Calculated properties

1. Mg2AgSn2 (Cmmm), 119Sn Mössbauer spectrum: r²SCAN isomeric shift of Sn referred to CaSnO3 or SnO2 2.61 mm/s, QS(Sn) -0.19 mm/s, principal component of the electric field gradient at the tin site 2.27 ×10²¹ V/m², η of the EFG at Sn 0.18
2. LiCu6Al (P-6m2): r²SCAN Cu 3d partial density of states at the Fermi level per eV per Cu atom 0.083, Al 3p partial density of states at the Fermi level per eV per Al atom 0.42
3. LaGaZrO5 (C2/c, No. 15): r²SCAN per-atom electron population of the occupied La(5d) states 1.0, band center ε_5d − E_VBM of occupied La states -2.13 eV, per-atom electron population of the occupied La(4f) states 0.2, band center ε_4f − E_VBM of occupied La states -1.22 eV, per-atom electron population of the occupied Ga(4s) states 0.5, band center ε_4s − E_VBM of occupied Ga states -4.99 eV
4. TiIrIn (C2/m): r²SCAN real dielectric function ε1(633 nm) 2.3, imaginary part of the dielectric constant at a wavelength of 633 nm 19
5. Cs2PuBr4 (I4/mmm): r²SCAN+U Pu spin moment magnitude (with SOC) 5.35 μB, total spin magnetic moment with spin-orbit coupling 5.87 μB per formula unit
6. Ga2AtBr (C2/m, No. 12): r²SCAN+rVV10 average volume per atom 35.0 Å^3/atom
7. Pa2SeCl8 (C2/m, No. 12): HSE06 calculated VBM–CBM gap 2.65 eV
8. Ti2AlSn3 (Amm2): r²SCAN average interband ε₂ between 800 and 2500 nm 28
9. Ca2PdAuAs2 (P-6m2, No. 187): r²SCAN shear modulus μ 30.9 GPa, modulus of elasticity 81.0 GPa, Poisson ratio 0.31, crystallographic density Dx 6.72 g cm⁻³, bulk modulus 64.8 GPa, universal anisotropy factor AU 0.74
10. ZnRuTaO6 (P4_2nm, No. 102): r²SCAN bulk-to-shear modulus ratio 2.43, P-wave velocity VP 6.58 km/s, shear wave velocity 3.39 km/s, average speed of sound 3.80 km/s, θ_Debye 507 K, κ_min 1.5 W/mK
11. Ag3Au4Ga (I4/mmm, No. 139): r²SCAN shortest Ag–Au distance 2.85 Å, shortest Au–Ga distance 2.85 Å
12. ordered Y4Sn0.5Ge2.5 (I-4, No. 82): r²SCAN C16 -3.3 GPa